Computed values

tetragonal (P42/nmc) Hf$_{0.5}$Zr$_{0.5}$O$_{2}$ co-doped with 6.25 at.% Ga and 6.25 at.% Ta (cation basis), stress-free, one quasi-random Hf14Zr14Ga2Ta2O64 cell by r²SCAN+rVV10 (remark: the tetragonal cell is distorted, and is tetragonal only on average) → average AIM (Bader) charge of Ga 2.00 e, average AIM (Bader) charge of Hf 2.73 e, average AIM (Bader) charge of Zr 2.69 e, average AIM (Bader) charge of Ta 3.04 e, average AIM (Bader) charge of O -1.35 e
the reaction MoO2(CH3C(O)CHC(CH2)O)(acac)* → MoO2(acac)* + CH3C(O)CHC(CH2)O* on Mo(111), acac: acetylacetonate by optB88-vdW//rev-vdW-DF2 (remark: this method puts whole depositions too far uphill) → ΔE of reaction with adsorbates at infinite separation -0.47 eV